Crystal; System; Theory; Remark; Energy of the transition state relative to the gas-phase reactant [eV]
H2O* → OH* + H* on Mo(110) already carrying 1.8 × 10¹⁴ CH2CHCHCH2/cm²; surface cell area 1.12 nm²; optB88-vdW//rev-vdW-DF2; "the same calculation in rev-vdW-DF2 missed its lab check on clean surfaces' barriers; the layer has a lower arrangement that the search missed; any barrier to entering the layer is left out"; -0.24
CH3CH2I* → C2H5* + I* on Ir(111) precovered with 11.6 F/nm²; surface cell area 1.03 nm²; r2SCAN+rVV10//rev-vdW-DF2; "the same calculation in rev-vdW-DF2 missed its lab check on clean surfaces' barriers; any barrier to entering the layer is left out"; -2.30
reaction RuCp2* → Ru(Cp)* + (Cp)* on Ru(0001) precovered with 7.5 CO per nm²; surface cell area 1.59 nm²; r2SCAN+rVV10//rev-vdW-DF2; "the same calculation in rev-vdW-DF2 missed its lab check on clean surfaces' barriers; any barrier to entering the layer is left out; DFT didn't follow the whole path"; -0.63
CH3CH(CH3)OH* → CH3C(CH3)OH* + H*, Rh(111), 2.5 Me-amd nm⁻² precoverage; 1.57 nm² cell, Me-amd: N,N'-dimethylacetamidinate; RPBE//rev-vdW-DF2; any barrier to entering the layer is left out; 2.19